First-principles data

Compound	System	Functional	Remark	Minimum F–Mg bond distance to the substrate [Å]	Longest F–Mg(surf) bond length [Å]	Height z (z = 0 at the top heavy atom of the adsorbate-free surface) [Å]
hydroxylated (111) surface of MgO with a bridging OH coverage of 13.1 nm⁻²	F atom (bonded to 3 Mg of the surface) of reacted WF6 (split into F5OW (with O from the slab, with no bond to the surface) and F (on Mg)), coverage 1.09 per nm²	r2SCAN+rVV10	other products may be lower	1.96	1.99	-0.1